DFT results

| formula | system | method | remark | result |
|---|---|---|---|---|
| α-cristobalite SiO2(101) surface with 4.9 single silanols/nm² | etch step (*O)TiF3 + HF(g) + H2O(g) → *OH + H2O(g) + TiF4(g) (HF breaking the last Ti-O back bond, with H2O as the proton's relay; once the site has reacted with 2 HF; Ti in place of the reacting Si atom; the site also has a dative bond to *OH), 1.63 nm² cell | HSE06-D3(BJ)//r2SCAN+rVV10 with a ωB97M-V cluster correction | r2SCAN+rVV10 missed its lab check on barriers; a higher saddle may lie on the way; the saddle covers only a later part of the step | activation barrier (from an intermediate) 0.60 eV; ΔE_TS vs. isolated reactants -0.65 eV; overall E_a (max. rise from any state to a later one, incl. desorption) 1.81 eV |
| Si(111) covered by 1 ML H (one per top Si atom) | etch step Cl2(g) → Cl (on a further Si) + Cl (on its neighbour Si), with the surface's Si-Si and Si-Si and Si-H parted (the first reaction of Cl2 near the Si-Si back bond of (*Si)3SiH), 1.15 nm² cell | rev-vdW-DF2//r2SCAN+rVV10 | r2SCAN+rVV10 missed its lab check on barriers; another bond may react more easily | reaction barrier with respect to the adsorbed reactant 0.48 eV; ΔE_TS (relative to the separated reactants) 0.22 eV; activation barrier in the reverse direction 1.23 eV; overall barrier (largest rise from any state to a later one) 0.48 eV |